[DFT (r2SCAN)] Rb4HClBr2 in P2/m, No. 10: theoretical band gap Eg = 4.02 eV
[DFT (PBEsol)] MnFeSi4 in P4/mmm: electronic DOS in a window of about ±0.4 eV centered on the Fermi energy = 0.543 states/eV per atom, electron spin polarization in an energy window around EF = -6.50 %, largest single-site spin moment (m_max) = 0.214 μB
[MACE-MPA-0 (machine-learned potential)] BaPb3Cu4Te8 in I4mm (remark: doubtful: the cell and its end members may not have kept one structure): mixing enthalpy with respect to P4/nmm BaCuTe2 and P4/nmm PbCuTe2 = -5.278 meV per atom
[hybrid DFT (HSE06)] orthorhombic NiSe2(100) slab, thickness t = 12.1 Å: work function = 5.11 eV
[WC] PdAl2 in Fm-3m, Ag substituting for Pd, 1 in 8 (remark: doubtful: it includes the strain energy of another functional's geometry): ΔE_sub = 1.63 eV
[DFT (r2SCAN)] Sc6AgTe2(10-10) slab in P-62m, No. 189, thickness t = 6.7 Å: surface energy per unit area = 0.95 J/m2
[HSE06+D3(BJ)] AgNCO in P21/m, No. 11, Co_Ag, 1 in every 8 substituted: theoretical largest Eg near the Fermi energy = 3.200 eV, theoretical HOMO-LUMO gap = 3.200 eV, total magnetization of the cell = 2 μB, largest single-site spin moment (m_max) = 1.875 μB
[BEEF-vdW] HfIrGe in Pnma, (100) surface, 12.9 Å film: electronic DOS in a window of about ±0.2 eV centered on the Fermi energy = 0.459 states/eV per atom
[hybrid DFT (HSE06)] HfTi3C2As2 in P3m1, (11-20) surface, 8.0 Å film (remark: doubtful: it includes the strain energy of another functional's geometry): surface energy per unit area = 2.06 J/m2
[DFT (PBEsol)] LaPt4Zn6 in P-6m2, No. 187: electronic DOS in a window of about ±0.4 eV centered on the Fermi energy = 0.360 states/eV per atom
[PBEsol+SOC] InNH5OF4 in P-1, No. 2, neutral V_H (site 3 of 5), 24-atom supercell: total magnetization of the cell = 1 μB, largest single-site spin moment (m_max) = 0.574 μB, maximum magnitude of the site-projected orbital moment = 0.000 μB
[DFT (PBEsol)] SnGe2Si5 in P3m1, No. 156, P_Si (site 4 of 10), 1 in every 30 substituted: electronic DOS in a window of about ±0.4 eV centered on the Fermi energy = 0.164 states/eV per atom
[vdW-DF-C09] Tl2LiAgIBrCl2 in Pmm2, No. 25 (remark: doubtful: the cell and its end members may not have kept one structure): mixing enthalpy with respect to Pmm2 Tl2LiAgBr2Cl2 and Pmm2 Tl2LiAgI2Cl2 = -4.866 meV per atom
[SevenNet-l3i5 (machine-learned potential)] RbK2SnSb3 in Cm, No. 8: mean atomic volume = 40.9 Å^3/atom
[PET-OMat-S (machine-learned potential)] Rh2Cu2Zn3 in R-3m: elastic modulus C44 = 26.65 GPa, isotropic Poisson ratio (VRH) = 0.386
[DFT (PBEsol)] ScSeS in C2/m, No. 12: frequency of the lowest Γ-point optical mode (negative values denote imaginary frequencies) = 57.26 cm-1
[hybrid DFT (HSE06)] Rb2In2As2O(010) slab in C2/m, No. 12, thickness t = 6.4 Å: theoretical band gap Eg = 1.40 eV
[r²SCAN+SOC] MgLaRhSi2 in I-4m2, No. 119: electronic DOS in a window of about ±0.2 eV centered on the Fermi energy = 0.393 states/eV per atom
[hybrid DFT (HSE06)] La2Rh4AgAs3 in C222, No. 21, Pd_Rh (site 2 of 3), 1 in every 12 substituted: electronic DOS in a window of about ±0.4 eV centered on the Fermi energy = 0.376 states/eV per atom
[hybrid DFT (HSE06)] TaCu2Al in P4/mmm, (110) surface, 6.1 Å film (remark: doubtful: it includes the strain energy of another functional's geometry): surface energy per unit area = 1.96 J/m2
[GAM] vysotskite (PdS), Mo_Pd (site 3 of 3), 1 in every 16 substituted: total magnetization of the cell = 3.926 μB, largest single-site spin moment (m_max) = 2.833 μB
[DFT (PBEsol)] Sr3AlO in Pm-3m: theoretical band gap Eg = 0.00 eV
[r²SCAN+rVV10] In2Ga2P3As in Amm2, No. 38, Ti_In, 1 in every 8 substituted: ΔE_sub = -0.15 eV
[DFT (r2SCAN)] chalcopyrite AgGaSe2, Co_Ag, 1 in every 8 substituted: ΔE_sub = 0.96 eV
[SevenNet-l3i5+D3(BJ) (machine-learned potential)] Cs2PdSe2 in Immm: bulk elastic modulus = 27 GPa
[vdW-DF2] Hf2VPt in P4/mmm, (110) surface, 4.6 Å film: electronic DOS in a window of about ±0.2 eV centered on the Fermi energy = 1.251 states/eV per atom
[DFT (PBEsol)] Zr2InN MAX phase, P_N, 1 in every 8 substituted: ΔE_sub = 2.01 eV
[HSE12] Sc4Au2HgAl in C2/m: electronic DOS in a window of about ±0.4 eV centered on the Fermi energy = 0.453 states/eV per atom
[DFT (r2SCAN)] hcp Fe in P63/mmc, No. 194, Ru_Fe, 1 in every 36 substituted (remark: doubtful: it includes the strain energy of another functional's geometry): ΔE_sub = -3.59 eV
[TM] Pt7Cu in Fm-3m, No. 225: electronic DOS in a window of about ±0.4 eV centered on the Fermi energy = 1.157 states/eV per atom
[AM05] CaAgCuSi2(100) slab in I-4m2, No. 119, thickness t = 6.2 Å: work function = 3.79 eV
[DFT (r2SCAN)] PdNi2Al3 in P4/mmm, (110) surface, 6.2 Å film: surface energy per unit area = 1.61 J/m2